DFT results

crystal & space group & functional & electron-phonon coupling constant λ (r2SCAN) \\
\hline
K$_{2}$Na$_{2}$Ta$_{3}$WO$_{12}$ & R3m & linear response in r2SCAN & 0.29 \\
Hf$_{7}$Te$_{2}$S & R$\bar{3}$m & linear response in r2SCAN & 0.78 \\
ZrTaB4 & P6/mmm & linear response in r2SCAN & 0.39 \\
Ac2PbSe & Cmcm & linear response in r2SCAN & 0.66 \\
RaAu & Cmcm & linear response in r2SCAN & 0.37 \\
Ti$_{2}$TaMoC$_{4}$ & P2/m & linear response in r2SCAN & 0.80 \\
Ba$_{6}$IrPt & R3 & linear response in r2SCAN & 0.17 \\
TiPt$_{6}$Sn & P4/mmm & linear response in r2SCAN & 0.16 \\
Ho$_{8}$Th & I4/mmm & linear response in r2SCAN & 0.89 \\
Pd$_{3}$Se$_{4}$ & C2/m & linear response in r2SCAN & 0.48 \\
La$_{6}$Ir$_{2}$O & P2$_{1}$/c & linear response in r2SCAN & 0.57 \\